Mg2Pd5Zn5 in C2/m by r2SCAN meta-GGA → first-neighbor distance r(Pd–Zn) 2.57 Å, first-neighbor distance r(Mg–Pd) 2.64 Å